When Nb3W2Mo(11-20) surface (P3m1) (film 4.6 angstroms in thickness) is calculated with LDA, the mean density of states in a window of roughly ±0.2 eV centred on EF is 1.230 states/eV per atom.